Relaxed structures from a DFT study of P on N's site at the threading screw (c-type) dislocation in AlN (P63mc)

They can include metastable forms and reference structures, such as a clean host or a free molecule. Learned potentials proposed many of the starting structures, and made any amorphous part.

The defect in the dipole's cell (Al336N335P), relaxed in r2SCAN:
672
Lattice="17.0646 -18.8737 2.4891 20.2065 18.8737 -2.4891 0 0 9.9566" pbc="T T T"
N 26.649 11.688 -1.419
N 17.386 11.665 -1.311
N 15.851 14.319 -1.28
N 20.468 11.691 -1.196
N 23.559 11.699 -1.234
N 18.919 14.401 -1.078
Al 14.233 9.88 -1.007
N 22.015 14.405 -1.038
Al 26.673 9.886 -0.879
Al 15.801 7.216 -0.819
Al 25.11 7.203 -0.762
Al 17.358 9.875 -0.754
Al 15.805 12.53 -0.797
N 20.455 17.107 -0.777
Al 23.562 9.894 -0.693
Al 25.125 12.583 -0.673
Al 17.344 4.5 -0.562
Al 18.901 7.186 -0.649
Al 22.006 7.193 -0.631
Al 20.458 9.886 -0.65
Al 18.908 12.58 -0.606
Al 22.015 12.586 -0.566
Al 20.448 4.496 -0.481
Al 23.56 4.499 -0.548
Al 17.347 15.263 -0.479
Al 20.461 15.276 -0.372
N 34.35 1.808 -0.228
N 4.914 4.511 -0.102
Al 1.8 0.887 0.101
Al 4.899 0.887 0.097
N 31.093 1.801 0.123
N 7.98 4.621 0.101
Al 14.114 -0.923 0.193
Al 26.528 -0.919 0.186
Al 35.95 0.882 0.155
N 9.334 2.08 0.178
N 32.827 4.507 0.22
Al 7.941 0.931 0.254
Al 32.758 0.894 0.305
N 9.599 7.215 0.409
Al 15.767 -3.581 0.487
Al 25.065 -3.59 0.507
Al 6.454 3.6 0.486
N 11.07 -4.501 0.6
Al 29.639 -1.436 0.58
N 11.157 4.508 0.591
N 11.159 9.908 0.559
N 29.763 -4.523 0.719
Al 11.062 1.503 0.675
N 29.7 4.528 0.663
Al 12.668 -3.528 0.822
Al 7.979 6.355 0.813
N 12.708 7.208 0.767
Al 26.597 -6.348 0.91
Al 28.065 -3.762 0.93
Al 31.297 3.558 0.916
Al 9.447 3.776 0.887
N 28.184 7.207 0.868
N 14.258 9.902 0.894
N 12.871 1.963 1.036
N 26.634 9.887 1.021
N 7.984 -4.481 1.057
N 31.429 -1.947 1.115
N 26.575 4.548 1.081
N 14.278 4.553 1.096
N 15.815 7.208 1.08
N 25.066 7.214 1.133
N 17.367 9.889 1.143
N 15.823 12.581 1.096
Al 11.135 -6.284 1.178
N 9.569 -1.732 1.225
N 28.088 1.892 1.177
Al 11.117 6.307 1.173
N 20.452 9.895 1.25
N 23.538 9.907 1.206
N 25.096 12.602 1.229
Al 9.576 -8.988 1.315
Al 29.738 -6.307 1.302
N 17.34 4.472 1.337
Al 29.778 6.3 1.276
N 18.899 7.179 1.25
N 21.986 7.192 1.27
Al 12.674 9 1.33
N 18.916 12.601 1.292
N 22.004 12.606 1.333
N 4.909 -4.471 1.351
N 20.433 4.475 1.42
N 23.52 4.494 1.353
N 17.377 15.303 1.413
Al 9.571 -3.614 1.512
N 6.434 -1.771 1.533
N 25.04 1.808 1.512
Al 28.163 3.713 1.541
Al 28.223 8.992 1.461
Al 14.229 11.692 1.495
N 20.464 15.304 1.526
Al 8.022 -6.296 1.551
N 15.764 1.747 1.572
N 21.972 1.776 1.649
Al 12.701 3.682 1.559
Al 14.234 6.343 1.579
Al 26.643 6.336 1.622
Al 15.79 9.003 1.631
Al 31.331 -3.661 1.651
N 3.355 -1.767 1.678
N 34.392 -1.757 1.674
N 18.872 1.768 1.654
Al 25.102 9 1.712
Al 26.658 11.658 1.665
Al 17.333 6.293 1.811
Al 23.545 6.307 1.843
Al 18.899 8.982 1.804
Al 22.002 8.993 1.831
Al 17.356 11.674 1.766
Al 23.56 11.69 1.845
Al 15.805 14.357 1.772
Al 6.475 -3.606 1.92
Al 29.497 1.025 1.906
Al 15.768 3.604 1.91
Al 25.088 3.635 1.921
Al 20.442 6.292 1.903
Al 20.457 11.684 1.88
N 17.294 -0.932 1.979
N 20.405 -0.924 1.959
N 23.482 -0.92 1.971
N 26.448 -0.878 2.04
N 1.797 0.927 2.001
N 4.902 0.934 2.002
N 35.946 0.93 2.048
Al 18.907 14.376 2.001
Al 22.013 14.38 2.039
Al 3.365 -3.597 2.084
N 14.091 -0.977 2.113
N 29.361 -0.679 2.123
N 7.947 0.946 2.119
Al 26.558 0.955 2.144
Al 18.878 3.599 2.063
Al 21.986 3.605 2.065
N 18.87 -3.613 2.248
Al 7.886 -0.881 2.228
Al 10.671 -0.709 2.208
Al 14.133 0.945 2.183
N 32.751 0.96 2.213
N 18.866 -14.375 2.339
N 21.983 -3.613 2.261
Al 32.734 -0.964 2.286
Al 4.897 -0.907 2.344
Al 17.31 0.908 2.325
Al 20.422 0.911 2.346
Al 23.522 0.923 2.313
Al 20.455 17.071 2.293
N 15.74 -14.378 2.436
N 20.431 -6.296 2.433
N 15.752 -3.619 2.383
N 25.092 -3.604 2.412
Al 1.802 -0.907 2.389
Al 35.953 -0.911 2.395
N 10.977 1.008 2.441
N 6.472 3.626 2.392
N 17.314 -11.69 2.519
N 20.426 -11.677 2.488
N 18.874 -8.99 2.519
N 17.319 -6.301 2.487
N 23.549 -6.295 2.534
N 23.525 -11.639 2.61
N 15.767 -9.003 2.632
N 21.983 -8.974 2.554
N 14.199 -11.679 2.696
N 25.106 -8.979 2.743
N 14.211 -6.339 2.688
N 12.639 -3.68 2.727
Al 15.737 -1.769 2.72
Al 18.858 -1.783 2.65
Al 21.952 -1.78 2.654
Al 25.003 -1.765 2.74
Al 28.037 -1.654 2.729
Al 3.352 1.784 2.683
N 9.551 3.702 2.746
N 8.024 6.332 2.712
N 26.662 -6.281 2.81
N 28.176 -3.536 2.82
Al 6.435 1.789 2.78
Al 34.388 1.758 2.807
N 31.303 3.702 2.807
Al 17.314 -15.295 2.887
Al 20.42 -15.292 2.862
N 12.646 -8.99 2.885
Al 20.427 -4.478 2.902
Al 18.875 -12.597 3.038
N 11.08 -11.673 2.994
Al 17.327 -4.481 2.959
Al 23.532 -4.475 2.988
Al 9.49 1.857 3.05
Al 4.906 4.489 2.973
Al 14.204 -15.299 3.061
Al 15.772 -12.599 3.141
Al 21.971 -12.582 3.085
Al 17.333 -9.9 3.146
Al 20.428 -9.885 3.109
Al 18.882 -7.185 3.067
Al 21.979 -7.172 3.095
N 11.088 -6.3 3.079
N 11.157 6.281 3.073
Al 23.518 -9.861 3.227
N 9.538 -8.984 3.214
Al 15.791 -7.207 3.191
N 29.779 -6.239 3.203
Al 14.243 -4.539 3.172
Al 7.975 4.528 3.232
N 29.737 6.307 3.176
N 12.713 8.971 3.231
Al 14.231 -9.893 3.326
Al 25.08 -7.177 3.283
Al 26.626 -4.459 3.281
Al 12.726 -1.958 3.314
Al 32.897 4.538 3.27
Al 12.669 -12.586 3.385
N 9.429 -3.72 3.381
Al 31.396 1.966 3.393
N 28.053 3.781 3.413
N 28.194 8.998 3.36
N 14.293 11.649 3.393
Al 26.636 -9.868 3.484
Al 12.682 -7.202 3.476
N 7.962 -6.324 3.451
N 12.667 3.525 3.456
N 14.249 6.271 3.473
N 26.598 6.358 3.522
Al 9.565 7.196 3.478
N 15.819 8.966 3.529
Al 11.125 -9.892 3.622
Al 28.195 -7.168 3.605
N 31.373 -3.535 3.563
N 25.08 9.01 3.611
Al 11.127 9.886 3.637
N 26.641 11.677 3.565
Al 11.104 -4.513 3.665
N 29.625 1.47 3.678
Al 11.072 4.499 3.689
Al 29.752 4.503 3.739
N 17.35 6.263 3.71
N 23.529 6.291 3.746
N 18.916 8.967 3.702
N 22.001 8.988 3.733
N 17.394 11.66 3.66
N 23.556 11.705 3.745
N 15.89 14.343 3.661
Al 9.571 -7.205 3.836
Al 29.74 -4.434 3.797
N 6.435 -3.571 3.829
N 10.966 -1.367 3.802
N 15.784 3.56 3.801
N 25.056 3.605 3.831
N 20.445 6.272 3.803
N 20.471 11.688 3.781
Al 12.663 7.188 3.857
Al 28.217 7.208 3.938
N 18.94 14.388 3.902
N 22.025 14.405 3.94
N 3.348 -3.568 3.984
N 26.525 0.925 4.007
N 18.882 3.57 3.961
N 21.976 3.576 3.965
Al 14.239 9.865 3.975
N 7.908 -0.863 4.075
N 14.122 0.864 4.097
Al 26.665 9.882 4.104
Al 7.973 -4.591 4.174
Al 9.29 -2.052 4.207
N 4.886 -0.873 4.242
N 32.807 -0.871 4.211
N 17.305 0.874 4.218
N 20.421 0.879 4.245
N 23.512 0.885 4.216
Al 27.962 2.071 4.154
Al 14.196 4.485 4.15
Al 26.595 4.613 4.211
Al 15.78 7.181 4.159
Al 25.084 7.233 4.221
Al 17.353 9.865 4.221
Al 15.823 12.539 4.163
N 20.494 17.106 4.195
N 1.802 -0.875 4.287
N 35.968 -0.872 4.286
Al 12.454 1.763 4.254
Al 18.888 7.181 4.327
Al 21.991 7.198 4.349
Al 20.453 9.885 4.328
Al 23.554 9.904 4.287
Al 25.125 12.587 4.306
Al 4.909 -4.498 4.43
Al 17.313 4.489 4.414
Al 23.527 4.516 4.435
Al 18.915 12.571 4.373
Al 22.016 12.588 4.413
N 18.891 -1.813 4.549
Al 20.429 4.496 4.497
Al 17.385 15.259 4.493
Al 31.296 -1.879 4.571
N 15.805 -1.826 4.615
N 22.001 -1.811 4.554
N 25.143 -1.792 4.64
N 3.381 1.812 4.583
Al 15.705 1.8 4.593
Al 25.056 1.846 4.635
Al 20.477 15.276 4.603
Al 6.437 -1.805 4.67
Al 34.393 -1.806 4.694
N 6.519 1.812 4.681
Al 18.859 1.805 4.725
Al 21.972 1.811 4.731
N 34.445 1.817 4.705
N 17.312 -15.262 4.786
N 20.426 -15.26 4.763
N 20.45 -4.497 4.803
Al 3.353 -1.804 4.762
N 18.878 -12.578 4.938
N 17.335 -4.508 4.859
N 23.59 -4.488 4.893
N 9.7 1.859 4.907
N 4.938 4.5 4.875
N 14.194 -15.262 4.955
N 15.762 -12.578 5.041
N 21.988 -12.566 4.985
N 17.331 -9.898 5.046
N 20.44 -9.88 5.01
N 18.889 -7.194 4.968
N 22.005 -7.18 4.997
Al 20.439 -0.883 5.038
N 23.548 -9.867 5.126
N 15.792 -7.229 5.09
N 14.27 -4.616 5.068
N 12.915 -2.077 5.146
P 28.938 -1.502 5.132
Al 17.346 -0.884 5.052
Al 23.542 -0.87 5.057
Al 26.634 -0.75 5.08
Al 1.823 0.887 5.079
Al 4.936 0.884 5.086
Al 35.998 0.883 5.127
N 8.056 4.517 5.122
Al 17.308 -17.093 5.193
N 14.213 -9.879 5.225
N 25.123 -7.188 5.18
N 26.742 -4.488 5.185
Al 14.307 -0.927 5.22
Al 8.13 0.924 5.183
N 31.535 2.016 5.222
N 32.892 4.587 5.172
N 12.656 -12.537 5.278
Al 18.893 -3.579 5.327
Al 22.002 -3.577 5.337
Al 32.954 0.907 5.329
Al 18.873 -14.395 5.417
N 26.671 -9.883 5.382
N 12.653 -7.206 5.378
Al 15.795 -3.597 5.449
N 9.61 7.194 5.376
Al 15.77 -14.399 5.514
N 11.094 -9.886 5.522
N 28.249 -7.2 5.504
Al 20.439 -6.275 5.512
Al 25.129 -3.564 5.505
Al 6.477 3.582 5.48
N 11.158 9.873 5.535
Al 17.332 -11.699 5.596
Al 20.427 -11.686 5.566
Al 18.885 -8.986 5.596
Al 21.98 -8.971 5.635
Al 17.343 -6.288 5.561
Al 23.545 -6.27 5.616
N 11.092 -4.502 5.564
Al 29.797 1.369 5.62
N 11.178 4.501 5.582
N 29.738 4.5 5.645
Al 23.514 -11.665 5.696
Al 15.798 -9.004 5.712
N 9.542 -7.197 5.736
N 29.894 -4.556 5.705
Al 11.188 -1.498 5.651
Al 14.237 -11.676 5.771
Al 25.085 -8.981 5.818
Al 14.271 -6.35 5.781
Al 9.579 3.53 5.807
Al 8.017 6.295 5.783
N 12.706 7.185 5.753
N 28.189 7.21 5.839
Al 26.651 -6.294 5.875
Al 12.803 -3.772 5.856
N 14.268 9.864 5.873
Al 12.681 -8.996 5.963
Al 28.285 -3.694 6.001
N 9.379 -1.958 6.018
N 28.012 1.937 5.986
Al 31.421 3.709 5.957
N 14.267 4.482 6.033
N 26.647 9.905 6.003
Al 11.126 -11.68 6.08
Al 11.134 -6.301 6.143
N 7.972 -4.547 6.078
N 26.605 4.554 6.112
N 15.813 7.178 6.054
N 25.076 7.217 6.12
N 17.378 9.859 6.119
N 15.863 12.512 6.062
N 12.682 1.736 6.196
Al 11.113 6.282 6.163
Al 29.779 6.297 6.237
N 18.905 7.17 6.228
N 20.459 9.889 6.229
N 23.546 9.91 6.186
N 25.11 12.612 6.205
Al 9.578 -8.99 6.292
Al 29.775 -6.33 6.293
N 4.91 -4.465 6.329
N 17.344 4.471 6.316
N 23.537 4.477 6.335
N 21.994 7.186 6.25
Al 12.676 8.978 6.309
N 18.927 12.589 6.274
N 22.013 12.606 6.312
N 20.443 4.47 6.399
Al 28.231 8.997 6.438
N 17.392 15.287 6.402
Al 9.55 -3.677 6.538
N 31.566 -1.822 6.466
N 25.111 1.746 6.539
N 15.814 1.773 6.497
Al 12.679 3.616 6.488
Al 28.191 3.656 6.543
Al 14.23 6.294 6.533
Al 14.252 11.648 6.47
N 20.48 15.303 6.503
Al 8.017 -6.337 6.554
N 34.517 -1.779 6.597
N 6.486 -1.741 6.566
N 18.893 1.768 6.626
N 21.997 1.767 6.632
Al 26.657 6.343 6.616
Al 15.795 8.975 6.605
Al 26.682 11.69 6.642
Al 31.398 -3.685 6.678
N 3.38 -1.762 6.663
Al 25.112 9.008 6.693
Al 17.379 11.636 6.746
Al 17.338 6.288 6.79
Al 23.557 6.298 6.823
Al 18.909 8.97 6.783
Al 22.011 8.99 6.81
Al 23.573 11.695 6.823
Al 15.874 14.25 6.782
Al 6.483 -3.6 6.899
N 20.444 -0.926 6.937
N 23.557 -0.937 6.948
Al 15.776 3.606 6.888
Al 25.112 3.606 6.901
Al 20.45 6.286 6.882
Al 20.469 11.679 6.86
N 26.732 -0.993 7.019
N 17.344 -0.932 6.957
N 1.827 0.929 6.981
N 4.947 0.936 6.981
N 35.994 0.931 7.033
Al 18.888 3.598 7.038
Al 21.999 3.598 7.047
Al 18.927 14.367 6.979
Al 22.029 14.381 7.018
N 17.331 -17.061 7.092
Al 3.374 -3.594 7.066
N 14.303 -0.941 7.084
Al 30.204 -0.764 7.132
Al 26.744 0.932 7.149
N 8.154 0.981 7.104
N 18.888 -3.614 7.227
N 22.001 -3.617 7.236
Al 8.118 -0.942 7.173
Al 11.568 0.722 7.177
Al 14.359 0.886 7.194
N 32.943 0.926 7.199
N 18.881 -14.375 7.318
Al 4.94 -0.904 7.326
Al 33.054 -0.906 7.326
Al 17.35 0.909 7.299
Al 20.444 0.908 7.324
Al 23.558 0.907 7.297
Al 20.485 17.068 7.281
N 15.765 -14.369 7.413
N 20.438 -6.3 7.412
N 15.777 -3.622 7.354
N 25.126 -3.633 7.394
N 11.278 -0.995 7.41
Al 1.832 -0.905 7.369
Al 36.023 -0.91 7.378
N 29.907 0.977 7.447
N 6.494 3.621 7.376
N 17.324 -11.686 7.497
N 20.437 -11.683 7.467
N 18.881 -8.992 7.497
N 21.991 -8.986 7.534
N 17.329 -6.304 7.463
N 23.553 -6.304 7.514
N 23.546 -11.676 7.592
N 15.775 -8.995 7.612
Al 18.891 -1.784 7.632
Al 21.992 -1.785 7.63
N 14.22 -11.653 7.672
N 25.104 -9.006 7.715
N 14.227 -6.326 7.682
N 12.698 -3.696 7.714
Al 15.812 -1.787 7.741
Al 25.111 -1.773 7.695
Al 3.38 1.786 7.658
Al 6.507 1.772 7.715
N 9.607 3.683 7.713
N 8.036 6.339 7.675
Al 20.436 -15.294 7.84
N 26.657 -6.354 7.763
N 28.236 -3.775 7.841
Al 34.45 1.783 7.826
N 31.331 3.655 7.835
Al 17.331 -15.294 7.865
N 12.649 -8.982 7.863
Al 17.341 -4.486 7.934
Al 20.439 -4.481 7.88
Al 14.231 -15.287 8.021
Al 18.883 -12.597 8.017
N 11.091 -11.664 7.982
Al 18.888 -7.187 8.046
N 11.093 -6.275 8.044
Al 23.54 -4.48 7.968
Al 12.758 -1.851 8.016
Al 4.918 4.481 7.955
Al 15.782 -12.591 8.117
Al 21.981 -12.595 8.066
Al 17.338 -9.898 8.126
Al 20.432 -9.89 8.088
Al 21.982 -7.181 8.074
Al 31.334 1.806 8.144
N 11.16 6.301 8.064
N 29.738 6.285 8.138
Al 23.524 -9.889 8.203
N 9.542 -8.968 8.193
Al 15.802 -7.202 8.178
N 29.795 -6.341 8.19
Al 14.273 -4.524 8.199
Al 8.003 4.54 8.161
N 12.711 8.983 8.208
Al 14.239 -9.878 8.307
Al 25.073 -7.211 8.256
Al 26.607 -4.563 8.255
Al 28.17 -1.993 8.266
Al 9.518 1.961 8.3
Al 32.91 4.506 8.286
N 28.198 8.987 8.337
Al 12.702 -12.546 8.37
Al 12.685 -7.192 8.449
N 8.003 -6.267 8.448
N 9.582 -3.519 8.436
N 28.191 3.55 8.446
N 12.82 3.723 8.358
N 14.288 6.327 8.434
N 14.269 11.668 8.371
Al 26.633 -9.894 8.459
N 31.457 -3.802 8.524
N 26.641 6.296 8.508
Al 9.565 7.198 8.463
N 15.823 8.99 8.506
Al 11.127 -9.882 8.602
Al 28.187 -7.211 8.587
Al 11.144 4.513 8.648
N 25.096 8.993 8.589
Al 11.121 9.883 8.615
Al 11.177 -4.495 8.663
N 29.912 -1.436 8.74
Al 29.797 4.498 8.725
N 17.362 6.275 8.692
N 23.546 6.276 8.721
N 18.92 8.971 8.683
N 22.007 8.984 8.71
Al 9.588 -7.187 8.826
Al 29.783 -4.563 8.786
N 6.467 -3.557 8.79
N 11.279 1.373 8.778
N 15.815 3.574 8.797
N 25.09 3.567 8.792
N 20.456 6.271 8.782
Al 12.679 7.204 8.823
N 18.904 3.571 8.937
N 21.996 3.572 8.944
Al 28.23 7.195 8.926
N 3.368 -3.567 8.965
N 14.338 0.867 9.042
Al 8.055 -4.483 9.132
N 8.128 -0.86 9.088
N 26.707 0.839 9.057
Al 14.277 4.592 9.149
Al 31.588 -2.075 9.24
Al 9.797 -1.761 9.243
N 4.943 -0.871 9.219
N 32.981 -0.878 9.174
N 17.361 0.875 9.198
N 20.446 0.878 9.223
N 23.551 0.873 9.189
Al 28.313 1.82 9.24
Al 12.956 2.054 9.18
Al 26.664 4.513 9.157
N 1.827 -0.876 9.268
N 36.006 -0.878 9.28
Al 4.94 -4.488 9.405
N 18.857 -1.812 9.531
N 21.96 -1.816 9.527
Al 6.545 -1.798 9.585
N 15.724 -1.811 9.643
N 25.029 -1.833 9.584
N 3.352 1.814 9.557
N 6.441 1.829 9.611
Al 15.811 1.807 9.633
Al 25.138 1.81 9.574
N 20.439 -15.259 9.74
Al 3.391 -1.802 9.734
Al 34.46 -1.816 9.736
Al 18.896 1.808 9.71
Al 22.004 1.808 9.705
N 17.325 -15.259 9.766
N 17.306 -4.501 9.837
N 20.425 -4.5 9.78
N 14.213 -15.257 9.926
N 18.879 -12.575 9.917
N 18.874 -7.192 9.947
N 23.536 -4.51 9.867
N 12.544 -1.858 9.874
N 15.764 -12.573 10.018
N 21.99 -12.574 9.966
N 17.322 -9.889 10.025
N 20.433 -9.883 9.989
N 21.986 -7.189 9.974
Al 17.305 -0.881 10.041
Al 20.413 -0.884 10.015
Al 23.498 -0.881 10.026
N 23.537 -9.88 10.101
N 15.764 -7.201 10.075
N 26.588 -4.629 10.141
N 14.189 -4.517 10.09
N 27.902 -2.102 10.102
Al 17.337 -17.088 10.175
N 14.207 -9.879 10.206
N 25.085 -7.232 10.156
N 12.659 -12.56 10.27
N 12.638 -7.197 10.347
Al 18.871 -3.579 10.305
Al 21.972 -3.58 10.316
Al 18.882 -14.393 10.395
N 26.664 -9.888 10.362
Al 15.779 -14.391 10.489
Al 20.428 -11.688 10.544
N 11.092 -9.888 10.5
N 28.217 -7.212 10.49
Al 17.329 -6.28 10.544
Al 20.426 -6.277 10.49
Al 17.331 -11.693 10.575
Al 18.879 -8.984 10.576
Al 21.973 -8.976 10.61
Al 23.525 -6.284 10.589
Al 23.517 -11.672 10.667
Al 15.785 -8.99 10.692
N 9.545 -7.191 10.723
Al 14.236 -11.679 10.755
Al 25.07 -9.001 10.798
Al 14.229 -6.296 10.753
Al 12.677 -8.988 10.941
Al 11.124 -11.686 11.052
N 17.297 -17.063 12.076
